First-principles data

Calculations on a sheet of NbSeI2 (+2.4% biaxial strain in its plane) with DFT-HSE06 yield a conduction band minimum below the vacuum level of 4.28 eV.
Calculations on a freestanding sheet of vanadium rhenium sulfide (VReS4) (at the lattice parameters of MoReS4) with DFT-PBE yield a conduction band minimum below the vacuum level of 4.68 eV.
With DFT-r2SCAN, we obtain for an atomically thin sheet of WSSe (remark: doubtful) a conduction band minimum below the vacuum level of 3.28 eV.
With r2SCAN+SOC, we obtain for an atomically thin sheet of thorium tritelluride a conduction band minimum below the vacuum level of 4.69 eV.
With MS2, we obtain for an atomically thin sheet of titanium nitride iodide a conduction band minimum below the vacuum level of 5.31 eV.
Calculations on an atomically thin sheet of antimony oxybromide with DFT-HSE06 yield a conduction band minimum below the vacuum level of 4.68 eV.
With DFT-HSE06, we obtain for an atomically thin sheet of Ge$_{2}$In$_{2}$S$_{5}$ a conduction band minimum below the vacuum level of 5.04 eV.
Calculations on a sheet of Mo3S4Se2 with r2SCAN+rVV10 (remark: doubtful) yield a conduction band minimum below the vacuum level of 3.82 eV.